Simulation summary

| Crystal | System | Method | Remark | Infrared intensity (per cell, field normal to the surface) [km/mol] |
|---|---|---|---|---|
| hydroxylated α-cristobalite SiO2(101) (single silanols, 4.9 OH/nm²) | band of the antisymmetric Si-O stretch of O bonded to two Si (one mode per cell) at the reacting site before the step O-SiMe3* + InMe3 → O-InMe2* + SiMe4 (earlier: SiMe3(NMe2) binds at O-H and loses NMe2 as HNMe2), 1.6 nm² cell | r2SCAN+rVV10 | not checked against measurements | 320 |